formula	symmetry	case	functional	result
Mo6 Ta2 Ti1	No. 162	-	r²SCAN	electronic density of states near the Fermi level (within about 0.2 eV) 0.666 states/eV per atom
Ag1 Hf1 Zn1	-	thin film exposing the (100) face, about 8 Å thick (on the ordered crystal's own axes), with Au for the outermost Ag	PBEsol	E_vac − EF 4.1 eV